Calculated properties

[r2SCAN+rVV10] one C atom on substrate-free graphene with a hexagonal six-vacancy cluster and N_C substitutions at its 6 rim sites (remark: not checked against measurements; roughly relaxed, and needn't be a minimum or a saddle): energy relative to the free atom (held at the neck of the widest channel) = -0.67 eV
[RPBE on r2SCAN+rVV10 geometries] single Re atom on freestanding pristine monolayer 1H-MoS2 (remark: the same calculation in r2SCAN+rVV10 missed its lab check; the top is a crossing of two electronic states; a second code binds it more weakly): energy of the transition state for crossing the sheet, with the free atom as zero = 0.91 eV
[RPBE on r2SCAN+rVV10 geometries] 1T-TiS2 monolayer, free-standing, with adjacent upper-face and lower-face S vacancies at minimum separation and one Ta atom (remark: the same calculation in r2SCAN+rVV10 missed its lab check; includes a lasting relaxation of the sheet; the empty opening is metastable): energy of the transition state for crossing the sheet, with the free atom as zero = -4.39 eV, transition-state energy for passing through the sheet, relative to an adatom on the pristine sheet = 1.55 eV
[r2SCAN+rVV10] single Re atom on freestanding pristine monolayer 1H-WSe2 (remark: this method missed its lab check; a second code binds it more weakly): energy of the transition state for crossing the sheet, with the free atom as zero = -0.77 eV
[rev-vdW-DF2 on r2SCAN+rVV10 geometries] single K atom on suspended single-layer 1T-HfS2 with one V_S in the top face (remark: the same calculation in r2SCAN+rVV10 missed its lab check): energy of the transition state for crossing the sheet, with the free atom as zero = 1.90 eV, transition-state energy for passing through the sheet, relative to an adatom on the pristine sheet = 4.55 eV
[r2SCAN+rVV10] one H atom on free-standing monolayer h-BN with a divacancy (remark: not checked against measurements; roughly relaxed, and needn't be a minimum or a saddle): energy relative to the free atom (held at the neck of the widest channel) = -2.90 eV
[rev-vdW-DF2 on r2SCAN+rVV10 geometries] one Mo atom on free-standing monolayer 1H-MoS2 with a vacancy of one Mo and three of its S neighbours (cut from the upper face) (remark: the same calculation in r2SCAN+rVV10 missed its lab check; a lower path may be missing): energy of the transition state for crossing the sheet, with the free atom as zero = -6.17 eV, transition-state energy for passing through the sheet, relative to an adatom on the pristine sheet = -4.46 eV
[RPBE on r2SCAN+rVV10 geometries] one Y atom on free-standing monolayer GaS with one S vacancy in the upper face (remark: the same calculation in r2SCAN+rVV10 missed its lab check; may not be converged; the highest hop lies on one face, not in the crossing): energy of the transition state for crossing the sheet, with the free atom as zero = -2.11 eV, transition-state energy for passing through the sheet, relative to an adatom on the pristine sheet = -0.96 eV
[HSE06+rVV10 on r2SCAN+rVV10 geometries] lone Ir atom on a substrate-free pristine 1T-HfS2 single layer (remark: the same calculation in r2SCAN+rVV10 missed its lab check; may not be converged): energy of the transition state for crossing the sheet, with the free atom as zero = -2.46 eV
[HSE06-D3(BJ) on r2SCAN+rVV10 geometries] one Se atom on pristine 2D SiO2 (freestanding hexagonal bilayer) (remark: r2SCAN+rVV10 missed the one such barrier measured; partly strain, at r2SCAN+rVV10's lattice constant): energy at the translocation transition state referenced to the gas-phase atom = 0.94 eV
[RPBE on r2SCAN+rVV10 geometries] W/1H-MoSe2 monolayer with one upper-face Se monovacancy (one W atom, no substrate) (remark: the same calculation in r2SCAN+rVV10 missed its lab check): energy of the transition state for crossing the sheet, with the free atom as zero = -0.52 eV, transition-state energy for passing through the sheet, relative to an adatom on the pristine sheet = 0.46 eV
[HSE06+rVV10 on r2SCAN+rVV10 geometries] 1T-PtSe2 monolayer, free-standing, with adjacent upper-face and lower-face Se vacancies at minimum separation and one Ti atom (remark: the same calculation in r2SCAN+rVV10 missed its lab check; may not be converged): energy of the transition state for crossing the sheet, with the free atom as zero = -5.68 eV
[r2SCAN+rVV10] lone chromium adatom on suspended monolayer graphene with a single C vacancy whose 3 bordering atoms are all nitrogen substitutionals (remark: this method missed its lab check; the saddle is unconfirmed): energy of the transition state for crossing the sheet, with the free atom as zero = -1.91 eV, ETS for penetration vs. bulk Cr = 1.84 eV, transition-state energy for passing through the sheet, relative to an adatom on the pristine sheet = -1.49 eV
[r2SCAN+rVV10] one Ru atom on free-standing monolayer h-BN with a four-atom hole (one N and its three neighbours) whose 6 rim atoms are replaced by O (remark: this method missed its lab check; the top is a crossing of two electronic states): energy of the transition state for crossing the sheet, with the free atom as zero = 0.02 eV, ETS for penetration vs. bulk Ru = 6.69 eV, transition-state energy for passing through the sheet, relative to an adatom on the pristine sheet = 0.91 eV
[rev-vdW-DF2 on r2SCAN+rVV10 geometries] Ru single atom + V_S(top) in free-standing GaS monolayer (remark: the same calculation in r2SCAN+rVV10 missed its lab check; the highest hop lies on one face, not in the crossing): energy of the transition state for crossing the sheet, with the free atom as zero = -1.99 eV, transition-state energy for passing through the sheet, relative to an adatom on the pristine sheet = -0.02 eV
[r2SCAN+rVV10] one Ti atom adsorbed on 6% biaxially tensile-strained free-standing pristine monolayer 1H-WSe2 (remark: this method missed its lab check; may not be converged; the highest hop lies on one face, not in the crossing): energy of the transition state for crossing the sheet, with the free atom as zero = -1.76 eV, ETS for penetration vs. bulk Ti = 3.12 eV
[HSE06+rVV10 on r2SCAN+rVV10 geometries] single K atom on suspended single-layer 1T-PtSe2 with one V_Se in the top face (remark: the same calculation in r2SCAN+rVV10 missed its lab check; may not be converged): energy of the transition state for crossing the sheet, with the free atom as zero = 1.53 eV, transition-state energy for passing through the sheet, relative to an adatom on the pristine sheet = 3.47 eV
[RPBE on r2SCAN+rVV10 geometries] single Hf atom on freestanding pristine monolayer 1H-MoS2 (remark: the same calculation in r2SCAN+rVV10 missed its lab check): energy of the transition state for crossing the sheet, with the free atom as zero = 0.81 eV
[HSE06+rVV10 on r2SCAN+rVV10 geometries] one Rh atom on free-standing graphene with a six-atom hole (one ring) whose 6 rim atoms each carry one F (remark: the same calculation in r2SCAN+rVV10 missed its lab check): energy of the transition state for crossing the sheet, with the free atom as zero = 0.21 eV, transition-state energy for passing through the sheet, relative to an adatom on the pristine sheet = 1.48 eV
[rev-vdW-DF2 on r2SCAN+rVV10 geometries] one Li atom on free-standing monolayer GaS with one S vacancy in the upper face (remark: the same calculation in r2SCAN+rVV10 missed its lab check): energy of the transition state for crossing the sheet, with the free atom as zero = -0.59 eV, transition-state energy for passing through the sheet, relative to an adatom on the pristine sheet = 0.62 eV
[RPBE on r2SCAN+rVV10 geometries] one Sn atom on an ideal, vacancy-free GaSe ML membrane (freestanding) (remark: the same calculation in r2SCAN+rVV10 missed its lab check; may not be converged): energy of the transition state for crossing the sheet, with the free atom as zero = 1.41 eV
[HSE06-D3(BJ) on r2SCAN+rVV10 geometries] one Se atom on free-standing monolayer h-BN with a divacancy (remark: r2SCAN+rVV10 missed the one such barrier measured; bonds of the sheet break open; partly strain, at r2SCAN+rVV10's lattice constant): energy at the translocation transition state referenced to the gas-phase atom = -5.81 eV, energy relative to an adatom on the pristine sheet (at the transition state for passing through) = -5.33 eV
[r2SCAN+rVV10] one Ti atom on free-standing pristine monolayer 1H-MoS2, at 6% biaxial tension (remark: this method missed its lab check; may not be converged; the highest hop lies on one face, not in the crossing): energy of the transition state for crossing the sheet, with the free atom as zero = -2.88 eV, ETS for penetration vs. bulk Ti = 2.00 eV
[rev-vdW-DF2 on r2SCAN+rVV10 geometries] one Ta atom on free-standing single-layer 1H-MoS2 with a lone substitutional Nb on one Mo position (remark: the same calculation in r2SCAN+rVV10 missed its lab check): energy of the transition state for crossing the sheet, with the free atom as zero = -2.63 eV, transition-state energy for passing through the sheet, relative to an adatom on the pristine sheet = 0.53 eV
[r2SCAN+rVV10] single Pt atom on freestanding 1H-MoSe2 monolayer with an Se divacancy formed by removing the top and bottom Se atoms of one column (remark: this method missed its lab check; the top is a crossing of two electronic states): energy of the transition state for crossing the sheet, with the free atom as zero = -4.15 eV, ETS for penetration vs. bulk Pt = 1.96 eV, transition-state energy for passing through the sheet, relative to an adatom on the pristine sheet = -1.16 eV
[r2SCAN+rVV10] freestanding single-vacancy graphene (one C removed) with one Si atom on it (remark: r2SCAN+rVV10 missed the one such barrier measured): energy at the translocation transition state referenced to the gas-phase atom = -7.95 eV
[rev-vdW-DF2 on r2SCAN+rVV10 geometries] one Hf atom on free-standing monolayer InSe with one Se vacancy in the upper face (remark: the same calculation in r2SCAN+rVV10 missed its lab check; may not be converged; the atom pulls one of the sheet's from its place; the highest hop lies on one face, not in the crossing): energy of the transition state for crossing the sheet, with the free atom as zero = -4.04 eV, transition-state energy for passing through the sheet, relative to an adatom on the pristine sheet = 0.71 eV
[RPBE on r2SCAN+rVV10 geometries] single Ti atom on suspended graphene with a hexavacancy (one C6 ring missing) whose 6 rim atoms are each saturated with one H (remark: the same calculation in r2SCAN+rVV10 missed its lab check): energy of the transition state for crossing the sheet, with the free atom as zero = -0.35 eV, transition-state energy for passing through the sheet, relative to an adatom on the pristine sheet = 0.77 eV
[r2SCAN+rVV10] one Ti atom on free-standing monolayer 1T-ZrS2 with one S vacancy in the upper face (remark: this method missed its lab check; may not be converged): energy of the transition state for crossing the sheet, with the free atom as zero = -2.77 eV, ETS for penetration vs. bulk Ti = 2.11 eV, transition-state energy for passing through the sheet, relative to an adatom on the pristine sheet = 1.82 eV
[HSE06+rVV10 on r2SCAN+rVV10 geometries] Ta/1H-MoSe2 monolayer with one upper-face Se monovacancy (one Ta atom, no substrate) (remark: the same calculation in r2SCAN+rVV10 missed its lab check; the path crosses beside the opening): energy of the transition state for crossing the sheet, with the free atom as zero = -2.23 eV, transition-state energy for passing through the sheet, relative to an adatom on the pristine sheet = 0.16 eV
[RPBE on r2SCAN+rVV10 geometries] single Y atom on freestanding 1H-MoS2 monolayer with two adjacent S vacancies in the top S layer (remark: the same calculation in r2SCAN+rVV10 missed its lab check; the top is a crossing of two electronic states): energy of the transition state for crossing the sheet, with the free atom as zero = 0.03 eV, transition-state energy for passing through the sheet, relative to an adatom on the pristine sheet = 1.83 eV
[r2SCAN+rVV10] one F atom on free-standing monolayer h-BN with a divacancy (remark: not checked against measurements; roughly relaxed, and needn't be a minimum or a saddle): energy relative to the free atom (held at the neck of the widest channel) = -5.03 eV